r2SCAN gives LaMgZn11 (C2/m) an interband ε2 (0.5 eV) of 71, an interband ε2 (0.75 eV) of 58, an interband ε2 (1 eV) of 49, an interband ε2 (1.25 eV) of 47, an interband ε2 (1.5 eV) of 50 and an interband ε2 (2 eV) of 38.